DFT results

- amorphous In-Ga oxide (In:Ga = 2:1), O atom (neighbours In at 2.08 Å (which has 5 O), In at 2.09 Å (5 O), In at 2.24 Å (6 O); 2.63 Å from the defect) at an O vacancy (charge +2; the missing O was bonded to 2 In and 1 Ga; nearest metals Ga at 2.1 Å, In at 2.3 Å, In at 2.4 Å, In at 3.4 Å and In at 3.6 Å), 1 eV broadening, energy scale calibrated to ZnO's measured peak: LAK with a full core hole on r2SCAN geometries (remark: not checked against measurements; a learned potential made the glass) O K-edge absorption intensity at the top of peak 1 of 4 (as a cross section) 0.89 Mb, X-ray absorption cross-section σ at the 2nd of 4 O K-edge peaks 0.66 Mb, O K-edge absorption cross section at the 3rd of 4 peaks 0.35 Mb, oxygen K-edge X-ray absorption cross section at peak 4 of 4 0.38 Mb
- amorphous In-Ga-Zn oxide (In:Ga:Zn = 4:1:1), O atom (neighbours Ga at 1.86 Å (which has 4 O), Zn at 2.02 Å (4 O), In at 2.24 Å (5 O), In at 2.43 Å (6 O); 2.14 Å from the defect) at an O vacancy (charge +2; the missing O was bonded to 2 In and 1 Ga; nearest metals In at 2.0 Å, Ga at 2.1 Å, In at 2.7 Å, Zn at 3.1 Å and Ga at 3.1 Å), 1 eV broadening, energy scale calibrated to ZnO's measured peak: LAK with a full core hole on r2SCAN geometries (remark: not checked against measurements; a learned potential made the glass) O K-edge absorption intensity at the top of peak 1 of 4 (as a cross section) 0.92 Mb, X-ray absorption cross-section σ at the 2nd of 4 O K-edge peaks 0.91 Mb, O K-edge absorption cross section at the 3rd of 4 peaks 0.79 Mb, oxygen K-edge X-ray absorption cross section at peak 4 of 4 0.37 Mb
- amorphous In-Zn mixed oxide with a molar In-to-Zn ratio of 1:5, O atom (neighbours Zn at 1.89 Å (which has 3 O), Zn at 1.95 Å (4 O), Zn at 2.10 Å (5 O), In at 2.19 Å (5 O)), defect-free, quenched sample 6, 1 eV broadening, energy scale calibrated to ZnO's measured peak: r2SCAN with half a core hole (remark: not checked against measurements; a learned potential made the glass) O K-edge absorption intensity at the top of peak 1 of 4 (as a cross section) 0.97 Mb, X-ray absorption cross-section σ at the 2nd of 4 O K-edge peaks 0.86 Mb, O K-edge absorption cross section at the 3rd of 4 peaks 0.80 Mb, oxygen K-edge X-ray absorption cross section at peak 4 of 4 0.86 Mb
- a-InGaZnO (In:Ga:Zn = 3:2:1), O atom (of a hydroxyl; neighbours Ga at 1.90 Å (which has 4 O), In at 2.21 Å (6 O); H at 0.976 Å; 0.98 Å from the defect) at interstitial H (charge +1; as a hydroxyl; nearest metals Ga at 2.4 Å, Ga at 2.7 Å, In at 2.8 Å, Ga at 3.1 Å and Ga at 3.4 Å), 1 eV broadening, energy scale calibrated to ZnO's measured peak: LAK with a full core hole on r2SCAN geometries (remark: not checked against measurements; a learned potential made the glass) O K-edge absorption intensity at the top of peak 1 of 2 (as a cross section) 1.53 Mb, X-ray absorption cross-section σ at the 2nd of 2 O K-edge peaks 1.07 Mb
- a-InGaZnO (In:Ga:Zn = 1:2:1), O atom (of a hydroxyl; neighbours Ga at 1.87 Å (which has 4 O), Zn at 2.02 Å (4 O); H at 0.970 Å; 0.97 Å from the defect) at interstitial H (charge +1; as a hydroxyl; nearest metals Ga at 2.5 Å, Zn at 2.5 Å, Zn at 2.6 Å, In at 2.8 Å and Ga at 3.0 Å), 1 eV broadening, energy scale calibrated to ZnO's measured peak: r2SCAN with half a core hole (remark: not checked against measurements; a learned potential made the glass) O K-edge XAS cross section at the maximum of the sole peak 1.61 Mb
- amorphous In-Ga-Zn oxide (In:Ga:Zn = 1:4:1), O atom (of a hydroxyl; neighbours Ga at 1.94 Å (which has 4 O), Zn at 2.04 Å (4 O); H at 0.970 Å; 0.97 Å from the defect) at interstitial H (charge +1; as a hydroxyl; nearest metals Ga at 2.5 Å, Zn at 2.5 Å, In at 3.0 Å, Ga at 3.4 Å and In at 3.4 Å), 1 eV broadening, energy scale calibrated to ZnO's measured peak: r2SCAN with half a core hole (remark: not checked against measurements; a learned potential made the glass) O K-edge absorption intensity at the top of peak 1 of 2 (as a cross section) 1.41 Mb, X-ray absorption cross-section σ at the 2nd of 2 O K-edge peaks 1.00 Mb
- amorphous In-Zn mixed oxide with a molar In-to-Zn ratio of 1:1, O atom (neighbours Zn at 1.90 Å (which has 4 O), Zn at 1.91 Å (4 O), Zn at 1.94 Å (4 O), Zn at 2.36 Å (5 O)), defect-free, quenched sample 5, 1 eV broadening, energy scale calibrated to ZnO's measured peak: r2SCAN with a full core hole (remark: not checked against measurements; a learned potential made the glass) O K-edge absorption intensity at the top of peak 1 of 4 (as a cross section) 1.23 Mb, X-ray absorption cross-section σ at the 2nd of 4 O K-edge peaks 0.72 Mb, O K-edge absorption cross section at the 3rd of 4 peaks 0.52 Mb, oxygen K-edge X-ray absorption cross section at peak 4 of 4 0.48 Mb
- amorphous In-Ga mixed oxide with a molar In-to-Ga ratio of 1:5, O atom (neighbours Ga at 1.88 Å (which has 4 O), Ga at 1.88 Å (4 O), Ga at 1.94 Å (4 O)), defect-free, quenched sample 5, 1 eV broadening, energy scale calibrated to ZnO's measured peak: r2SCAN with a full core hole (remark: not checked against measurements; a learned potential made the glass) O K-edge absorption intensity at the top of peak 1 of 3 (as a cross section) 1.21 Mb, X-ray absorption cross-section σ at the 2nd of 3 O K-edge peaks 1.10 Mb, O K-edge absorption cross section at the 3rd of 3 peaks 0.55 Mb
- amorphous In-Ga mixed oxide with a molar In-to-Ga ratio of 1:2, O atom (neighbours Ga at 2.02 Å (which has 4 O), In at 2.10 Å (5 O), Ga at 2.20 Å (5 O), In at 2.23 Å (5 O); 2.4 Å from the defect) at an O vacancy (charge 0; the missing O was bonded to 3 In and 1 Ga; nearest metals Ga at 1.8 Å, In at 2.0 Å, In at 2.0 Å, In at 2.8 Å and In at 3.6 Å), 1 eV broadening, energy scale calibrated to ZnO's measured peak: r2SCAN with a full core hole (remark: not checked against measurements; a learned potential made the glass) O K-edge absorption intensity at the top of peak 1 of 3 (as a cross section) 1.23 Mb, X-ray absorption cross-section σ at the 2nd of 3 O K-edge peaks 0.65 Mb, O K-edge absorption cross section at the 3rd of 3 peaks 0.38 Mb
- amorphous In-Zn mixed oxide with a molar In-to-Zn ratio of 2:1, O atom (neighbours Zn at 2.04 Å (which has 4 O), In at 2.17 Å (5 O), In at 2.18 Å (5 O), In at 2.50 Å (5 O); 2.21 Å from the defect) at an O vacancy (charge +2; the missing O was bonded to 3 In and 1 Zn; nearest metals Zn at 2.1 Å, In at 2.4 Å, In at 2.5 Å, In at 3.0 Å and Zn at 3.7 Å), 1 eV broadening, energy scale calibrated to ZnO's measured peak: r2SCAN with a full core hole (remark: not checked against measurements; a learned potential made the glass; includes a lasting rearrangement of the glass) O K-edge absorption intensity at the top of peak 1 of 3 (as a cross section) 1.00 Mb, X-ray absorption cross-section σ at the 2nd of 3 O K-edge peaks 0.81 Mb, O K-edge absorption cross section at the 3rd of 3 peaks 0.63 Mb
- amorphous Ga-Zn oxide (Ga:Zn = 1:1), O atom (of a hydroxyl; neighbours Ga at 1.85 Å (which has 4 O), Ga at 1.88 Å (4 O); H at 1.028 Å; 1.03 Å from the defect) at interstitial H (charge +1; as a hydroxyl; nearest metals Ga at 2.4 Å, Ga at 2.5 Å, Ga at 2.5 Å, Zn at 2.6 Å and Zn at 2.7 Å), 1 eV broadening, energy scale calibrated to ZnO's measured peak: LAK with a full core hole on r2SCAN geometries (remark: not checked against measurements; a learned potential made the glass) O K-edge absorption intensity at the top of peak 1 of 2 (as a cross section) 1.07 Mb, X-ray absorption cross-section σ at the 2nd of 2 O K-edge peaks 1.56 Mb
- amorphous phase of InGaZnO4 (3 K/ps quench), O atom (neighbours Ga at 1.83 Å (which has 4 O), Zn at 1.98 Å (5 O), Zn at 2.02 Å (4 O), In at 2.24 Å (6 O); 2.24 Å from the defect) at an O vacancy (charge +2; the missing O was bonded to 2 Ga and 2 Zn; nearest metals Ga at 2.1 Å, Zn at 2.2 Å, Zn at 2.3 Å, Ga at 2.4 Å and In at 3.4 Å), 1 eV broadening, energy scale calibrated to ZnO's measured peak: r2SCAN with a full core hole (remark: not checked against measurements; a learned potential made the glass) O K-edge absorption intensity at the top of peak 1 of 4 (as a cross section) 1.01 Mb, X-ray absorption cross-section σ at the 2nd of 4 O K-edge peaks 0.69 Mb, O K-edge absorption cross section at the 3rd of 4 peaks 0.60 Mb, oxygen K-edge X-ray absorption cross section at peak 4 of 4 0.79 Mb
- amorphous In-Zn mixed oxide with a molar In-to-Zn ratio of 1:2, O atom (neighbours Zn at 1.94 Å (which has 4 O), Zn at 1.98 Å (4 O), Zn at 2.00 Å (4 O), In at 2.16 Å (6 O)), defect-free, quenched sample 3, 1 eV broadening, energy scale calibrated to ZnO's measured peak: r2SCAN with a full core hole (remark: not checked against measurements; a learned potential made the glass) O K-edge absorption intensity at the top of peak 1 of 3 (as a cross section) 1.21 Mb, X-ray absorption cross-section σ at the 2nd of 3 O K-edge peaks 0.84 Mb, O K-edge absorption cross section at the 3rd of 3 peaks 0.45 Mb
- a-InGaZnO (In:Ga:Zn = 3:1:1), O atom (neighbours Zn at 1.99 Å (which has 4 O), In at 2.15 Å (5 O), In at 2.15 Å (5 O), In at 2.17 Å (6 O); 2.56 Å from the defect) at an O vacancy (charge 0; the missing O was bonded to 4 In; nearest metals In at 1.8 Å, In at 2.1 Å, In at 2.4 Å, In at 2.6 Å and In at 3.8 Å), 1 eV broadening, energy scale calibrated to ZnO's measured peak: r2SCAN with half a core hole (remark: not checked against measurements; a learned potential made the glass) O K-edge absorption intensity at the top of peak 1 of 2 (as a cross section) 0.70 Mb, X-ray absorption cross-section σ at the 2nd of 2 O K-edge peaks 1.19 Mb
- amorphous In-Zn mixed oxide with a molar In-to-Zn ratio of 5:1, O atom (of a hydroxyl; neighbours Zn at 2.04 Å (which has 4 O), In at 2.20 Å (6 O), Zn at 2.25 Å (4 O); H at 0.965 Å; 0.97 Å from the defect) at interstitial H (charge +1; as a hydroxyl; nearest metals Zn at 2.6 Å, In at 2.7 Å, Zn at 2.8 Å, In at 2.9 Å and In at 3.2 Å), 1 eV broadening, energy scale calibrated to ZnO's measured peak: r2SCAN with half a core hole (remark: not checked against measurements; a learned potential made the glass) O K-edge absorption intensity at the top of peak 1 of 3 (as a cross section) 1.40 Mb, X-ray absorption cross-section σ at the 2nd of 3 O K-edge peaks 1.12 Mb, O K-edge absorption cross section at the 3rd of 3 peaks 0.50 Mb
- amorphous In-Ga-Zn oxide (In:Ga:Zn = 2:3:1), O atom (neighbours Ga at 1.91 Å (which has 4 O), Ga at 2.12 Å (4 O), In at 2.15 Å (5 O), In at 2.57 Å (6 O); 2.4 Å from the defect) at an O vacancy (charge 0; the missing O was bonded to 2 In and 2 Ga; nearest metals In at 1.9 Å, Ga at 1.9 Å, Ga at 2.4 Å, In at 2.4 Å and In at 3.6 Å), 1 eV broadening, energy scale calibrated to ZnO's measured peak: LAK with a full core hole on r2SCAN geometries (remark: not checked against measurements; a learned potential made the glass) O K-edge absorption intensity at the top of peak 1 of 3 (as a cross section) 1.22 Mb, X-ray absorption cross-section σ at the 2nd of 3 O K-edge peaks 0.86 Mb, O K-edge absorption cross section at the 3rd of 3 peaks 0.67 Mb